DFT results

RbKH2 [R3m] by PBEsol => Debye temperature derived from elastic moduli 229.9 K
AgAlGeS4 [I-4] by LDA => volume 21.0 A^3/atom
Ni3S [Cmcm], +1.5% biaxial strain in the (001) plane by PET-OMat-S (machine-learned potential) => energy relative to the unstrained structure 3.188 meV per atom, direction-averaged in-plane stress σip (positive for tension) 2.895 GPa
Zn5CuIr2 [I4/mmm] by PBEsol => volume 13.1 A^3/atom
BaLa2Ga3 [P4/mmm] by MACE-MPA-0 (machine-learned potential) => lowest optical phonon frequency at Γ (imaginary shown as negative) 52.92 cm⁻¹
TiNBr (titanium nitride bromide) [R-3m], -2% axial strain in the [11-20] direction by HSE06+D3(BJ) (remark: without LO-TO splitting) => maximum zone-center phonon frequency (no LO-TO splitting) 674 cm⁻¹
GaNi2Cu2Zr [Imm2], +1% (001) biaxial strain, out-of-plane dimension fixed by HSE12 => near-Fermi-level density of states (DOS, window half-width ≈ 0.2 eV) 0.445 states/eV per atom, energy relative to the unstrained structure 2.838 meV per atom, direction-averaged in-plane stress σip (positive for tension) 3.274 GPa
CuPdSr2P2 [P-6m2] by PBEsol => ΔHf -0.95 eV atom⁻¹
Cd2Pb2SeSTe2 [Pm] by HSE06 (remark: without LO-TO splitting) => maximum zone-center phonon frequency (no LO-TO splitting) 195 cm⁻¹
Be3Mg5S6Se2 [P3m1] by PBEsol => bulk modulus B0 64 GPa
GaNaFr2F6 [Fm-3m] by LDA+SOC => CBM effective mass 0.40 m_0
CePdBi [P63/mmc], on the lattice of CePdSb by HSE06 => calculated energy gap 0.00 eV